First-principles data

amorphous 2:3:1 indium-gallium-zinc oxide, O atom (of a hydroxyl; neighbours Ga at 1.90 Å (which has 4 O), Ga at 1.98 Å (3 O); H at 1.003 Å; 1.0 Å from the defect) at interstitial H (charge -1; as a hydroxyl; nearest metals Ga at 2.5 Å, Ga at 2.7 Å, In at 2.8 Å, In at 3.0 Å and Ga at 3.2 Å)
functional: LAK on r²SCAN geometries
remark: such values missed their lab check; a learned potential made the glass; it may ionize in a larger cell; metals trap two of the electrons, and in HSE06 such forms are almost never as stable as charge +1; the sign means little, as η is near 1
C_Q (e²qQ/h) of ¹⁷O: -5.25 MHz
EFG tensor asymmetry: 0.99

amorphous 4:2:3 indium-gallium-zinc oxide, O atom (bonded to 1 In and 2 Ga; 2.95 Å from the defect) at an O vacancy holding one H (charge +1; as H on metal; the missing O was bonded to 1 In, 1 Ga and 1 Zn; nearest metals Ga at 2.0 Å, Zn at 2.0 Å, In at 2.2 Å, In at 3.2 Å and In at 3.3 Å)
functional: HSE06 on r²SCAN geometries
remark: such values missed their lab check; a learned potential made the glass; includes a lasting rearrangement of the glass
C_Q (e²qQ/h) of ¹⁷O: 4.91 MHz

am-InGaZnO4, O atom (neighbours Ga at 1.81 Å (which has 4 O), Zn at 1.96 Å (4 O), Zn at 1.96 Å (4 O); 2.81 Å from the defect) at an O vacancy (charge 0; the missing O was bonded to 1 In, 1 Ga and 2 Zn; nearest metals In at 1.7 Å, Ga at 1.7 Å, Zn at 2.4 Å, Zn at 2.8 Å and In at 3.6 Å)
functional: HSE06 on r²SCAN geometries
remark: such values missed their lab check; a learned potential made the glass
C_Q (e²qQ/h) of ¹⁷O: 5.13 MHz
EFG tensor asymmetry: 0.76

amorphous 3:2:1 indium-gallium-zinc oxide, O atom (bonded to 1 In, 1 Ga and 1 Zn; 2.70 Å from the defect) at an O vacancy holding one H (charge -1; as H on metal; the missing O was bonded to 2 In and 2 Ga; nearest metals Ga at 2.0 Å, In at 2.1 Å, In at 2.2 Å, Ga at 2.2 Å and In at 3.5 Å)
functional: LAK on r²SCAN geometries
remark: such values missed their lab check; a learned potential made the glass; metals trap two of the electrons, and in HSE06 such forms are almost never as stable as charge +1
C_Q (e²qQ/h) of ¹⁷O: 3.70 MHz

amorphous 1:3:6 indium-gallium-zinc oxide, O atom (bonded to 1 In, 1 Ga and 1 Zn; to 1 In, 1 Ga and 2 Zn without the defect; 3.04 Å from the defect) at an O vacancy holding two H (charge +2; as one H on metal and a hydroxyl; the missing O was bonded to 1 In, 1 Ga and 1 Zn; nearest metals Ga at 2.1 Å, Zn at 2.5 Å, In at 2.7 Å, Zn at 3.3 Å and Ga at 3.5 Å)
functional: r2SCAN
remark: such values missed their lab check; a learned potential made the glass
C_Q (e²qQ/h) of ¹⁷O: 4.29 MHz
EFG tensor asymmetry: 0.82

amorphous indium-zinc oxide (1:3 In:Zn), O atom (bonded to 2 In and 2 Zn; 2.69 Å from the defect) at interstitial H (charge -1; as H on metal; nearest metals Zn at 1.7 Å, Zn at 1.8 Å, Zn at 2.5 Å, Zn at 2.6 Å and Zn at 3.0 Å)
functional: LAK on r²SCAN geometries
remark: such values missed their lab check; a learned potential made the glass; usually not the lowest form at this charge; includes a lasting rearrangement of the glass
C_Q (e²qQ/h) of ¹⁷O: 0.94 MHz

amorphous 1:1:4 indium-gallium-zinc oxide, O atom (bonded to 1 Ga and 3 Zn at 1.86 to 2.10 Å), defect-free, melt-quenched sample 2
functional: HSE06 on r²SCAN geometries
remark: such values missed their lab check; a learned potential made the glass; the sign means little, as η is near 1
C_Q (e²qQ/h) of ¹⁷O: -2.82 MHz

amorphous 3:1:2 indium-gallium-zinc oxide, O atom (bonded to 1 In, 1 Ga and 2 Zn at 1.91 to 2.13 Å), defect-free, melt-quenched sample 2
functional: r²SCAN with semicore states
remark: such values missed their lab check; a learned potential made the glass
C_Q (e²qQ/h) of ¹⁷O: -2.11 MHz

amorphous 1:1:2 indium-gallium-zinc oxide, O atom (bonded to 1 In, 1 Ga and 2 Zn; 3.79 Å from the defect) at an O vacancy holding one H (charge -1; as H on metal; the missing O was bonded to 2 In and 2 Zn; nearest metals Zn at 1.6 Å, In at 1.9 Å, Zn at 2.3 Å, In at 2.8 Å and Zn at 3.5 Å)
functional: LAK on r²SCAN geometries
remark: such values missed their lab check; a learned potential made the glass; metals trap two of the electrons, and in HSE06 such forms are almost never as stable as charge +1
C_Q (e²qQ/h) of ¹⁷O: 3.38 MHz

amorphous 1:3:2 indium-gallium-zinc oxide, O atom (bonded to 1 In, 1 Ga and 1 Zn; 3.14 Å from the defect) at interstitial H (charge +1; as a hydroxyl; nearest metals Ga at 2.4 Å, In at 2.7 Å, In at 2.7 Å, Ga at 3.0 Å and Zn at 3.3 Å)
functional: HSE06 on r²SCAN geometries
remark: such values missed their lab check; a learned potential made the glass
C_Q (e²qQ/h) of ¹⁷O: 6.31 MHz

am-In2O3, O atom (bonded to 5 In at 2.25 to 2.44 Å), defect-free, melt-quenched sample 3
functional: HSE06 on r²SCAN geometries
remark: such values missed their lab check; a learned potential made the glass
C_Q (e²qQ/h) of ¹⁷O: 2.83 MHz

amorphous 2:1:1 indium-gallium-zinc oxide, O atom (bonded to 1 In and 2 Ga at 1.83 to 2.07 Å), defect-free, melt-quenched sample 6
functional: HSE06 on r²SCAN geometries
remark: such values missed their lab check; a learned potential made the glass
C_Q (e²qQ/h) of ¹⁷O: 5.41 MHz

amorphous indium-gallium oxide (2:1 In:Ga), O atom (bonded to 3 In; 2.61 Å from the defect) at an O vacancy holding two H (charge 0; as two H on metals; the missing O was bonded to 3 In and 1 Ga; nearest metals Ga at 1.9 Å, In at 2.2 Å, In at 2.3 Å, In at 2.5 Å and In at 3.4 Å)
functional: HSE06 on r²SCAN geometries
remark: such values missed their lab check; a learned potential made the glass
C_Q (e²qQ/h) of ¹⁷O: 5.14 MHz

amorphous gallium-zinc oxide (5:1 Ga:Zn), O atom (bonded to 3 Ga; 2.65 Å from the defect) at an O vacancy (charge +2; the missing O was bonded to 3 Ga and 1 Zn; nearest metals Ga at 1.9 Å, Zn at 2.4 Å, Ga at 2.4 Å, Ga at 2.5 Å and Ga at 3.2 Å)
functional: LAK on r²SCAN geometries
remark: such values missed their lab check; a learned potential made the glass
C_Q (e²qQ/h) of ¹⁷O: 5.79 MHz

amorphous Ga2O3, O atom (bonded to 3 Ga; 3.10 Å from the defect) at an O vacancy (charge 0; the missing O was bonded to 3 Ga; nearest metals Ga at 1.5 Å, Ga at 1.6 Å, Ga at 2.2 Å, Ga at 3.4 Å and Ga at 3.5 Å)
functional: r2SCAN
remark: such values missed their lab check; a learned potential made the glass
C_Q (e²qQ/h) of ¹⁷O: 5.63 MHz
EFG tensor asymmetry: 0.48

amorphous gallium-zinc oxide (1:2 Ga:Zn), O atom (bonded to 2 Ga and 2 Zn; 2.90 Å from the defect) at an O vacancy holding one H (charge +1; as H on metal; the missing O was bonded to 2 Ga and 1 Zn; nearest metals Ga at 1.8 Å, Zn at 1.9 Å, Zn at 2.5 Å, Ga at 3.2 Å and Zn at 3.6 Å)
functional: LAK on r²SCAN geometries
remark: such values missed their lab check; a learned potential made the glass; includes a lasting rearrangement of the glass
C_Q (e²qQ/h) of ¹⁷O: -2.75 MHz

amorphous 1:2:1 indium-gallium-zinc oxide, O atom (bonded to 1 In and 2 Ga at 1.85 to 2.22 Å), defect-free, melt-quenched sample 2
functional: r2SCAN
remark: such values missed their lab check; a learned potential made the glass
C_Q (e²qQ/h) of ¹⁷O: 6.35 MHz
EFG tensor asymmetry: 0.23

amorphous indium-gallium oxide (1:1 In:Ga), O atom (bonded to 2 In and 2 Ga at 1.94 to 2.42 Å), defect-free, melt-quenched sample 1
functional: LAK on r²SCAN geometries
remark: such values missed their lab check; a learned potential made the glass
C_Q (e²qQ/h) of ¹⁷O: 2.90 MHz

amorphous In-Ga-Zn oxide (In:Ga:Zn = 5:1:3), O atom (bonded to 3 In; 2.99 Å from the defect) at interstitial H (charge -1; as H on metal; nearest metals Zn at 1.7 Å, In at 1.8 Å, Zn at 2.6 Å, Zn at 3.1 Å and Ga at 3.2 Å)
functional: HSE06 on r²SCAN geometries
remark: such values missed their lab check; a learned potential made the glass; usually not the lowest form at this charge
C_Q (e²qQ/h) of ¹⁷O: 5.33 MHz

amorphous indium-gallium oxide (1:5 In:Ga), O atom (bonded to 1 In and 2 Ga; 2.77 Å from the defect) at an O vacancy holding one H (charge -1; as H on metal; the missing O was bonded to 1 In and 3 Ga; nearest metals Ga at 1.5 Å, Ga at 2.1 Å, Ga at 2.1 Å, In at 2.3 Å and In at 3.5 Å)
functional: r2SCAN
remark: such values missed their lab check; a learned potential made the glass; metals trap two of the electrons, and in HSE06 such forms are almost never as stable as charge +1
C_Q (e²qQ/h) of ¹⁷O: 5.04 MHz
EFG tensor asymmetry: 0.20

amorphous 5:1:6 indium-gallium-zinc oxide, O atom (bonded to 4 In at 2.13 to 2.23 Å), defect-free, melt-quenched sample 1
functional: r²SCAN with semicore states
remark: such values missed their lab check; a learned potential made the glass
C_Q (e²qQ/h) of ¹⁷O: 2.11 MHz